{"formula": "K2PtCl6-type Rb2TiCl6", "xc": "r2SCAN+rVV10", "bulk modulus B [GPa]": 19}
{"formula": "cubic K2SnCl6", "xc": "r2SCAN+rVV10", "bulk modulus B [GPa]": 20, "expt.": "bulk modulus = 14.3 GPa"}
{"formula": "NiAs-type RhBi", "xc": "r²SCAN", "bulk modulus B [GPa]": 128}
{"formula": "Sr2BiCl", "sg": "R-3m", "xc": "r2SCAN+rVV10", "bulk modulus B [GPa]": 25}
{"formula": "Ca2SbCl", "sg": "R-3m", "xc": "r2SCAN+rVV10", "bulk modulus B [GPa]": 30}
{"formula": "Sr2SbCl", "sg": "R-3m", "xc": "r2SCAN+rVV10", "bulk modulus B [GPa]": 26}